DFT results

Q: What does RPBE//r2SCAN+rVV10 give for the reaction 1/2 F2(g) → F(surface) on F-adsorbed Ge(100) (θ = 4.7 F/nm², clean starting surface: p(2×2), buckled dimers) (1.28 nm² cell) (remark: r2SCAN+rVV10 missed its lab check on metals)?
A: The mean reaction energy (from zero up to this coverage) is -3.32 eV and the mean reaction energy (from 3.1 per nm² up to this coverage) is -3.28 eV.

Q: What does rev-vdW-DF2 give for a single Ir adatom on bare InAs(110) (remark: the same calculation in r2SCAN+rVV10 missed its lab check on metal adatoms; the adatom is metastable, as it's lower once it enters or rearranges the surface; it lies within the top layers, so is no ordinary adatom)?
A: The adsorption energy from the free atom (negative if bound) is -5.284 eV.

Task: estimate the DFT (LDA) result for Ba-doped polar orthorhombic ZrO2 (Pca2₁) with Ba on 3.12% of cation sites and charge-compensating vacancies on 1.56% of O sites ((001) film at -1% biaxial strain, one quasi-random Zr31BaO63 cell) (remark: not checked against measurements).
Answer: calculated band gap (counting any defect levels) 3.7 eV

Task: estimate the DFT-HSE06 result for substitutional titanium on the aluminum site in CuAu-I Ga0.5Al0.5As (an ordered alloy) (remark: this method missed its lab check on levels).
Answer: zero phonon line (electron capture at charge +1) 1.37 eV, relaxation energy (electron capture at charge +1) 0.13 eV, mean phonon energy (electron capture at charge +1) 30 meV, lower bound on the Huang Rhys factor (electron capture at charge +1) 4.4, classical barrier to nonradiative capture (electron capture at charge +1) 2.95 eV and emission peak if radiative (electron capture at charge +1) 1.24 eV

Q: What does RPBE-D3//r2SCAN+rVV10 give for CoCp(CO)2 adsorbed on amorphous Si3N4 with 4.3 NH2 and 4.3 NH per nm² (coverage 0.86 per nm², intact) (remark: not checked against measurements; one small patch, and a learned potential made the glass; the surface is metastable, as it has a lower form)?
A: The adsorption energy (negative if bound) is -0.76 eV.

Task: estimate the transition-state theory on optB88-vdW//r2SCAN+rVV10 result for the reaction O-H* + Hf(OtBu)4 → O-Hf(OtBu)3* + tBuOH (Hf(OtBu)4 = tetrakis(tert-butoxo)hafnium) at a full inhibitor layer of acetylacetone (enol) (bound by Hacac + OH* → C5H7O2* + H2O; 3.3 per nm²) on a-HfO2 (6.7 OH/nm²) (1.19 nm² cell, gas at 10 Pa) (remark: not checked against measurements; crowded by its periodic images; from a constrained structure, not a true saddle; one patch of a glass that a learned potential made; with estimated vibrations).
Answer: log10 of the rate constant of the reaction from the adsorbed state in s⁻¹ (250 °C) -33.2

Task: estimate the DFT-PBEsol result for rutile-phase TiO2 containing 2 Y in place of Ti and 1 vacant O site per 8 formula units (lowest arrangement found, (101) film clamped to the lattice of MoO2, space group P1, the ideal rutile cell's axes) (remark: the same calculation in r2SCAN+rVV10 missed its lab check; r2SCAN+rVV10 missed a lab check of how strain shifts anatase's soft mode; undoped rutile TiO2 comes out much too soft).
Answer: soft-mode frequency along a 246 cm-1, soft-mode frequency along b 246 cm-1, soft-mode frequency along c 120 cm-1, soft-mode share of the ionic permittivity along a 0.30, soft-mode share of the ionic permittivity along b 0.33 and soft-mode share of the ionic permittivity along c 0.26

Q: What does DFT-r2SCAN give for an interstitial O2 molecule in a-InGaZnO of composition In:Ga:Zn = 1:3:6 (charge -2, as a peroxide ion, with O bonded to Zn at 2.12 Å, In at 2.21 Å, and O bonded to Zn at 2.01 Å, Ga at 2.02 Å) (remark: a learned potential made the glass)?
A: The O-O bond length is 1.485 Å, the highest harmonic wavenumber of the defect's atoms, with the host held is 866 cm-1 and the mean Bader charge of that O is -0.70 e.

Q: What does ωB97X-D3(BJ) give for gaseous TeOF4 (name: tetrafluorooxotellurium)?
A: The Te-O distance is 1.749 Å, the shortest Te-F distance (center to ligand) is 1.838 Å, the longest Te-F distance (center to ligand) is 1.855 Å, the smallest F-Te-F angle is 84 degrees, the largest F-Te-F angle is 160 degrees and the smallest F-Te-O angle is 100 degrees.

Q: What does ωB97M-V//ωB97X-D3(BJ) give for the gas-phase dissociative electron attachment e⁻ + Hf(NMe2)(OH)3 → Hf(OH)3 + NMe2⁻ (remark: not checked against measurements)?
A: The thermochemical threshold energy at 0 K is 3.50 eV.

Task: estimate the optB86b-vdW result for an antiparallel bilayer of GaSe-type AlTe on InSe midway between AbbA BaaB and AbbA CbbC stacking (sites lettered from the bottom, anions in capitals, strained to a common lattice) (remark: not checked against measurements).
Answer: electrostatic potential step (vacuum above minus below) 156.2 mV

Q: What does r2SCAN+rVV10 give for the reaction O-H* + Hf(MeCp)2Me(OMe) → O-Hf(MeCp)2Me* + MeOH (Hf(MeCp)2Me(OMe) = methoxo(methyl)bis(methylcyclopentadienyl)hafnium) on Cu2O(100) with 5.6 bridging OH per nm² (a model of copper's native oxide) (1.43 nm² cell)?
A: The Bader charge of the reacting H atom at the transition state is 0.62 e and the Bader charge of the reacting Hf atom at the transition state is 2.29 e.

Q: What does rev-vdW-DF2//r2SCAN+rVV10 give for the reaction O-AlMe2* + N2O → O-AlMe(OMe)* + N2 (oxidant's insertion; following O-H* + AlMe3 → O-AlMe2* + CH4; the grafted Al is bonded to one O and one OH of the surface) on α-cristobalite SiO2(101) with 4.9 Q3 silanols (single Si-OH) per nm² (1.63 nm² cell) (remark: not checked against measurements)?
A: The adsorption energy before reaction (negative if bound) is -0.25 eV, the reaction energy (from the separated reactants to the separated products) is -3.42 eV, the reaction energy (from the separated reactants to the adsorbed products, before desorption) is -3.53 eV and the desorption energy of the gaseous product is 0.11 eV.

Task: estimate the RPBE//rev-vdW-DF2 result for SiBr3CH3(ads) → SiBr3(ads) + CH3(ads) on TaSi2(10-12) with Si termination (remark: not checked against measurements).
Answer: reaction energy (each species adsorbed separately) -0.11 eV

Task: estimate the ωB97M-V//ωB97X-D3(BJ) result for gaseous SnH2Me2 (name: dihydridodimethyltin) (remark: the ion is at best metastable).
Answer: Sn 5p share of the extra electron's orbital in the relaxed anion 38 %, H 1s share of the extra electron's orbital in the relaxed anion 18 %, C 2p share of the extra electron's orbital in the relaxed anion 16 %, Sn 5s share of the extra electron's orbital in the relaxed anion 15 %, C 2s share of the extra electron's orbital in the relaxed anion 5 % and share of the extra electron's orbital in the relaxed anion that lies outside the free atoms' occupied shells 8 %

Task: estimate the DFT-PBEsol result for the Si adatom on Mo/Si-terminated A15 Mo3Si(211) (ideal cut, lowest-energy termination) (remark: not checked against measurements; this ideal face wouldn't be stable in equilibrium).
Answer: effective formation energy (against the bulk, stoichiometric crystal at 300 °C) -0.41 eV

Task: estimate the r2SCAN-D4//rev-vdW-DF2 result for gaseous Zn2(C10H24N3O)2(Et)2 in the saturated vapor over solid Zn2(C10H24N3O)2(Et)2 (C10H24N3O has SMILES CN(C)CC([O-])(CN(C)C)CN(C)C) (molecular crystal, space group P-1, 1 formula unit per primitive cell) (remark: the same calculation in rev-vdW-DF2 missed its lab check on differences between like compounds; melting and decomposition are ignored; this method overstates metal-organics' vapor pressures, on average over tenfold).
Answer: mole fraction (at the temperature where the vapor pressure is 1 Torr) 0.080

Task: estimate the RPBE on rescaled r2SCAN geometries result for a fluorine interstitial defect in cubic W (Pm-3n) (under 1 bar each of HF and H2, if no compound forms) (remark: not checked against measurements).
Answer: log10 of the solubility in F atoms per host atom (100 °C) -74.7, log10 of the solubility in F atoms per host atom (400 °C) -43.6 and log10 of the solubility in F atoms per host atom (800 °C) -29.0

Task: estimate the HSE06 on r2SCAN+rVV10 geometries result for zinc blende Al0.75Sc0.25N with Ca on 6.25% of the cation sites and compensating vacancies on 2.08% of the N sites (stress-free, one quasi-random Al33Sc12Ca3N47 cell) (remark: this method missed its lab check).
Answer: calculated band gap (counting any defect levels) 2.2 eV

Task: estimate the r2SCAN+rVV10 on rescaled rev-vdW-DF2 geometries result for Ge-doped stepped Ru(10-15) (one dopant atom on the Ru site 2.3 Å below the surface) (remark: the same calculation in rev-vdW-DF2 missed its lab check on pure metals).
Answer: substitution energy (Ge taken from solid Ge, Ru returned to solid Ru) -0.23 eV and segregation energy (from the like site 3.9 Å deep, negative if this site is favored) -0.37 eV

Task: estimate the scalar-relativistic MP2 result for an isolated neutral Co–Zr atom pair (lowest electronic state found, relative to the separate atoms) (remark: not checked against measurements; less sure, as one determinant describes the pair poorly).
Answer: interaction energy (1 Å apart) 93.96 eV and interaction energy (1.1 Å apart) 52.74 eV

Q: What does PBE0-D3(BJ) give for the gas-phase reaction Ta(NtBu)(NEt2)3 → Ta(NtBu)H(NEt2)2 + EtN=CHMe (remark: not checked against measurements)?
A: The activation enthalpy at 298 K (one step) is 174.1 kJ/mol and the activation entropy at 298 K and 1 bar (one step) is -21 J/(mol K).

Q: What does r2SCAN-D4/SMD//B3LYP-D4 give for the Si etch reaction in which OH⁻(aq) accompanied by N(CH3)4⁺(aq) cleaves the Si-Si bond of the model cluster Si(SiH3)2(OH)-SiH3 (3 further explicit waters, etchant at 1 mol/L, its parts already together, associative path) (remark: this method missed its lab check)?
A: The Gibbs energy barrier at 25 °C (largest rise from the reactants or any minimum reached first) is 54.2 kJ/mol and the log10 of the Eyring rate per bond in s⁻¹ (25 °C, 1 mol/L of preassociated etchant) is 3.3.

Q: What does r2SCAN+rVV10 give for the reaction O-H* + HfCp(NMe2)3 → O-Hf(C5H5)(NMe2)2* + HNMe2 (HfCp(NMe2)3 = (cyclopentadienyl)tris(dimethylamido)hafnium) on amorphous Si2N2O with 1.7 NH2, 3.4 OH and 3.4 NH per nm² (1.18 nm² cell) (remark: its edge-sharing tetrahedra may be unusually reactive; one patch of a glass that a learned potential made; the slab has a lower form)?
A: The length of the new Hf-O bond in the product is 1.99 Å.